Computed values

Task: estimate the r2SCAN result for Ti3CdC2 (P3m1) (remark: the magnetic order is undecided).
Answer: magnetic moment per atom 0.00 Bohr magnetons per atom

Q: What does LDA give for monoclinic KNi2Ir3S8 (C2/m)?
A: The magnetic moment per atom is 0.00 Bohr magnetons per atom.